DFT results

compound  symmetry  method  mean atomic volume [Å3/atom]
Nb12WO33  C2  HSE  13.7